Compound & Functional & Remark & Energy difference between substitutional Cd and the most stable state of Cd there [eV] & Energy of the Cd–vacancy pair on the Cu lattice sites above the Cd ground-state configuration there [eV] & Cd interstitial(cy) energy relative to the Cd ground-state configuration there [eV] \\
\hline
grain boundary diffusion of Cd along the Σ5 (310)[001] symmetric tilt grain boundary in fcc Cu & r2SCAN & this method missed its lab check & 0.00 & 0.42 & 0.24 \\